With HSE06 hybrid DFT, we obtain for a thin film exposing the (001) face of AgHfSc (~12 Å thick ({001} of the parent tetragonal lattice)) a density of states N(E) averaged over approximately E<sub>F</sub> ± 0.2 eV of 0.948 states/eV per atom.
Calculations on Al<sub>4</sub>RhIr<sub>3</sub> (space group No. 139) with optB88-vdW yield a density of states N(E) averaged over approximately E<sub>F</sub> ± 0.2 eV of 0.295 states/eV per atom.